First-principles data

r²SCAN+rVV10 predicts that a Fm-3m HfN(100)/Pm-3m TmTl(100) stack has an ideal work of separation (W_sep) of 2.58 J m⁻², a minimum atom–atom distance between film and substrate of 2.36 angstrom and a ΔΦ (HfN relative to TmTl) of -1.30 eV.
r²SCAN+rVV10 predicts that a Pmmn Cu₃Al(001)/Pnma SrCaSn(001) stack (remark: this method failed a lab check: work of separation) has an ideal work of separation (W_sep) of 1.65 J m⁻².
r²SCAN+rVV10 predicts that a P-3m1 SrMg₂Sb₂(10-11)/P2₁/c Bi₂O₃(010) stack has an ideal work of separation (W_sep) of 0.72 J m⁻², a minimum atom–atom distance between film and substrate of 1.91 angstrom and an interfacial dipole shift of 0.22 eV.
r²SCAN+rVV10 predicts that an I4/m Ti₅Se₄(110)/P4/nmm BiOI(001) stack (remark: this method failed a lab check: work of separation) has an ideal work of separation (W_sep) of 0.34 J m⁻².
r²SCAN+rVV10 predicts that P63/mmc Co(0001) on P63/mmc Ta4AlC3(0001) has an ideal work of separation (W_sep) of 5.10 J m⁻², a minimum atom–atom distance between film and substrate of 2.51 angstrom and a ΔΦ (Co relative to Ta₄AlC₃) of 0.36 eV.
r²SCAN+rVV10 predicts that a Ccce AuSn₄(010)/Pm-3m LaMg(100) stack has an ideal work of separation (W_sep) of 2.47 J m⁻², a minimum atom–atom distance between film and substrate of 2.75 angstrom and a ΔΦ (AuSn₄ relative to LaMg) of 1.61 eV.
r²SCAN+rVV10 predicts that Fm-3m Co2FeAl(110) on F-43m AgI(110) (remark: this method failed a lab check: work of separation) has an ideal work of separation (W_sep) of 1.15 J m⁻².
r²SCAN+rVV10 gives a Pbam Pb₃O₄(100)/R-3m YOF(0001) stack an ideal work of separation (W_sep) of 0.44 J m⁻², a minimum atom–atom distance between film and substrate of 2.40 angstrom and an interfacial dipole shift of 0.06 eV.
r²SCAN+rVV10 predicts that a Pm-3m LaPd₃(111)/Pnma SrCaGe(100) stack (remark: this method failed a lab check: work of separation) has an ideal work of separation (W_sep) of 1.32 J m⁻².
r²SCAN+rVV10 gives P63mc AlN(10-10) on R-3m TlBiS2(10-11) an ideal work of separation (W_sep) of 1.07 J m⁻², a minimum atom–atom distance between film and substrate of 2.27 angstrom and an interfacial dipole shift of 0.25 eV.
r²SCAN+rVV10 gives Pmn21 Cu2CdSiSe4(010) on Cmcm BaZnOS(001) an ideal work of separation (W_sep) of 0.49 J m⁻², a minimum atom–atom distance between film and substrate of 2.26 angstrom and an interfacial dipole shift of 0.67 eV.
r²SCAN+rVV10 predicts that a Pm-3n W(110)/F-43m InP(110) stack (remark: this method failed a lab check: work of separation) has an ideal work of separation (W_sep) of 3.26 J m⁻².
r²SCAN+rVV10 predicts that a R-3m GeSb₂Te₄(0001)/P6₃/mmc Na₃P(0001) stack has an ideal work of separation (W_sep) of 0.44 J m⁻², a minimum atom–atom distance between film and substrate of 3.17 angstrom and an interfacial dipole shift of 1.57 eV.
r²SCAN+rVV10 predicts that a Pnma YFeO₃(001)/I4mm BaSrTi₂O₆(100) [perovskite (110)] stack has an ideal work of separation (W_sep) of 2.79 J m⁻², a minimum atom–atom distance between film and substrate of 1.96 angstrom and an interfacial dipole shift of 0.07 eV.
r²SCAN+rVV10 gives TaB(111) (CrB structure) with an Al₃Sc(111) overlayer a separation work of 3.28 J m⁻², a Wad (capped at 2γ_metal) of 3.00 J m⁻², a Young's contact angle of 0 deg and an interfacial spacing d of 1.91 angstrom.
r²SCAN+rVV10 gives a Pnma Sb₂Se₃(100)/Cmc2₁ Ca₃Ti₂O₇(100) stack an ideal work of separation (W_sep) of 0.33 J m⁻², a minimum atom–atom distance between film and substrate of 2.93 angstrom and an interfacial dipole shift of 0.40 eV.